Computed values

Task: estimate the LDA result for Ga2AlSbAs2 in Cm ((001)-plane biaxial strain: +2%).
Answer: mean electron mass 0.04 m_e

Task: estimate the vdW-DF-cx result for ScB2N3 in Fmm2.
Answer: mean electron mass 0.49 m_e

Task: estimate the PBE result for MgPbGe2N4 in Cm (P = 2 GPa).
Answer: mean electron mass 0.57 m_e

Q: What does rev-vdW-DF2 give for SnZnS2 in P-6m2 (P = 1 GPa) (remark: doubtful: the gap is so narrow that the bands may be inverted)?
A: The mean electron mass is 0.50 m_e.

Q: What does r2SCAN give for ordered Ca0.5Sr0.5SnO3 in P4/mmm?
A: The mean electron mass is 0.23 m_e.

Task: estimate the GLLB-SC result for BaPb2As2O8 in P1.
Answer: mean electron mass 0.56 m_e

Task: estimate the r2SCAN result for La2HfN2Se2 in P-6m2 (remark: doubtful: the gap is so narrow that the bands may be inverted).
Answer: mean electron mass 0.20 m_e

Task: estimate the PBE result for Sc5InN6 in Cmmm ((100)-plane biaxial strain: -0.75%).
Answer: mean electron mass 0.27 m_e

Task: estimate the r2SCAN result for ZnInGaTe4 in C2 (+3% biaxial strain in the (001) plane).
Answer: mean electron mass 0.13 m_e

Task: estimate the LDA result for ScCu2InO4 in C2/m (biaxially strained by -3% in the (001) plane, cell otherwise fixed).
Answer: mean electron mass 0.50 m_e

Task: estimate the PBEsol result for MgCdZnTe3 in P3m1.
Answer: mean electron mass 0.09 m_e

Q: What does GLLB-SC give for Zr3Ge3N8 in R3 ((0001)-plane biaxial strain: +2%)?
A: The mean electron mass is 0.70 m_e.

Task: estimate the PBE+D3(BJ) result for SnMgO2 in P21/m.
Answer: mean electron mass 0.63 m_e

Task: estimate the PBEsol result for HfWO5 in Pmm2 ((001)-plane biaxial strain: +2%) (remark: doubtful: the gap is so narrow that the bands may be inverted).
Answer: mean electron mass 0.63 m_e

Task: estimate the LDA (VWN) result for Na3TaS4 (sodium tetrathiotantalate) in I-43m.
Answer: mean electron mass 1.16 m_e

Q: What does r2SCAN give for GaInO3 in R32?
A: The mean electron mass is 0.21 m_e.

Task: estimate the PBEsol result for Rb2MoO4 (dirubidium molybdate) in Fd-3m.
Answer: mean electron mass 3.29 m_e

Task: estimate the LAK result for BaAg2GeS4 in I-42m ((001)-plane biaxial strain: +3%).
Answer: mean electron mass 0.25 m_e

Q: What does PBE give for Tl2As2SnS6 in P-3 (+0.5% [0001] uniaxial strain)?
A: The mean electron mass is 0.52 m_e.

Task: estimate the LDA result for ordered AlTe0.5Se0.5 in P3m1.
Answer: mean electron mass 0.44 m_e

Task: estimate the PBEsol result for SnSi5Ge6 in C2 ((010)-plane biaxial strain: +1%) (remark: doubtful: the gap is so narrow that the bands may be inverted).
Answer: mean electron mass 0.26 m_e

Q: What does PBE+D3(BJ) give for Sc2SSeTe in R3m?
A: The mean electron mass is 0.76 m_e.

Q: What does PBE+D3(BJ) give for Ga3PAs2 in Cm?
A: The mean electron mass is 0.05 m_e.

Task: estimate the PBEsol result for GaAl2P3 in P3m1.
Answer: mean electron mass 0.33 m_e